First-principles data

HfZrNb2Se6Te2 (Pm)
functional: PET-OMAD-S (machine-learned potential)
remark: doubtful: it includes the strain energy of another functional's geometry
HfNbSe3Te–ZrNbSe3Te mixing energy (Pm endmembers as reference): 1.871 meV atom⁻¹